crystal	symmetry	case	functional	remark	isotropic hyperfine parameter a for zirconium-91 [MHz]
monoclinic zirconium dioxide	P2₁/c	N–Nb complex (N_O–Nb_Zr), charge -1, spin 1/2, on the O site with 4 Zr at a mean 2.21 Å, about C1 symmetry, nucleus: Zr with 7 O at 2.05 to 2.28 Å, 3.43 Å from the atom with the most spin	PBEsol on HSE06 geometries	hardly checked against measurements for such a metal; the isotropic part is numerically unsure by about 3 MHz; the isotropic part lacks core polarization	-11.5